transition-state theory on rev-vdW-DF2//r2SCAN+rVV10 (no better than guessing on published processes) gives the initial uptake of HfCl4 after the inhibitor butanoic acid (100 Pa; a layer with a one-molecule gap in each cell wherever it stays) on bare W(110) versus amorphous Si3N4 with 4.3 NH2 and 4.3 NH per nm² (precursor at 10 Pa) (remark: this method missed its lab check on sticking probabilities; first steps on ideal surfaces, not a film's selectivity; one patch of a glass that a learned potential made; the limits are for a further step that takes 1 s or no time; the slab has a lower form; this approach missed its lab check on selectivity; uptake on W(110) is rough) a lower limit of log10 of the uptake rate on W(110) over that on Si3N4 (150 °C) of 0.0, a lower limit of log10 of the uptake rate on W(110) over that on Si3N4 (350 °C) of 5.4, a upper limit of log10 of the uptake rate on W(110) over that on Si3N4 (150 °C) of 8.8 and a upper limit of log10 of the uptake rate on W(110) over that on Si3N4 (350 °C) of 7.5.